Computed values

| Compound | Symmetry | Method | Remark | Pugh's ductility index (B/G) | Longitudinal speed of sound [km s⁻¹] | Shear sound velocity [km s⁻¹] | Mean acoustic wave velocity [km s⁻¹] | θD [K] | κph,min [W/m-K] |
|---|---|---|---|---|---|---|---|---|---|
| Sc3ZnC4 | Immm | r2SCAN meta-GGA | metallic, and in good metals electrons carry most of the heat | 1.35 | 8.45 | 5.15 | 5.69 | 747 | 2.0 |